{"formula": "rock-salt NaF", "xc": "PBEsol+D3(BJ)", "theoretical energy band gap [eV]": 6.45, "experiment": "band gap = 11.6 eV (NaCl structure)"}
{"formula": "FeMn", "sg": "Pmmn", "xc": "hybrid DFT (HSE06)", "theoretical energy band gap [eV]": 0.00}
{"formula": "zinc-blende BeSe", "sg": "F-43m", "case": "-1.6% (110) biaxial strain", "xc": "hybrid DFT (HSE06)", "theoretical energy band gap [eV]": 3.32, "experiment": "unstrained BeSe (F-43m): band gap = 4.2 eV"}
{"formula": "CdCaSrAsSb", "sg": "Cmc21", "case": "uniaxial [100] strain of +2%", "xc": "M11", "theoretical energy band gap [eV]": 5.25}